First-principles data

| crystal | symmetry | theory | remark | K/μ | speed of sound (longitudinal) [km/s] | transverse sound velocity [km/s] | average elastic wave velocity vm [km/s] | Debye temp. [K] | κ_min [W/m·K] |
|---|---|---|---|---|---|---|---|---|---|
| La4SnSe2S | Imma, no. 74 | r²SCAN+rVV10 | metallic, and in good metals electrons carry most of the heat | 1.80 | 4.41 | 2.49 | 2.77 | 268 | 0.55 |
| ordered Hf2In0.5Al0.5C | P-6m2, no. 187 | r²SCAN | metallic, and in good metals electrons carry most of the heat | 1.32 | 5.16 | 3.17 | 3.50 | 404 | 0.96 |
| Ba2Mn2O5 | Pbam | r²SCAN+U | - | 1.56 | 6.00 | 3.53 | 3.91 | 481 | 1.2 |
| NbRhPt4 | C2/m, no. 12 | r²SCAN | metallic, and in good metals electrons carry most of the heat | 2.59 | 4.82 | 2.43 | 2.73 | 327 | 0.88 |
| CaScIn2 | P4/mmm, no. 123 | r²SCAN | metallic, and in good metals electrons carry most of the heat | 2.08 | 4.04 | 2.19 | 2.44 | 248 | 0.55 |
| C3H2K2O5 | P21/c, no. 14 | r²SCAN+rVV10 | - | 2.38 | 4.67 | 2.42 | 2.71 | 347 | 0.98 |
| NiSnBi | R-3m, no. 166 | r²SCAN+rVV10 | metallic, and in good metals electrons carry most of the heat | 3.11 | 2.95 | 1.40 | 1.57 | 165 | 0.40 |
| SrIrPtGe2 | P4/nmm, no. 129 | r²SCAN | metallic, and in good metals electrons carry most of the heat | 2.28 | 4.25 | 2.23 | 2.50 | 278 | 0.68 |
| Zn5TeSe4 | R3m | r²SCAN | - | 2.12 | 4.31 | 2.32 | 2.59 | 268 | 0.60 |
| Fe6CoIr | P4/mmm, no. 123 | r²SCAN | metallic, and in good metals electrons carry most of the heat | 2.12 | 5.84 | 3.14 | 3.51 | 455 | 1.3 |
| LaPd4CuGa2 | R-3m, no. 166 | r²SCAN | metallic, and in good metals electrons carry most of the heat | 4.67 | 4.02 | 1.64 | 1.86 | 214 | 0.61 |
| C13H11ClO3 | P21, no. 4 | r²SCAN+rVV10 | - | 2.14 | 3.60 | 1.93 | 2.16 | 302 | 0.92 |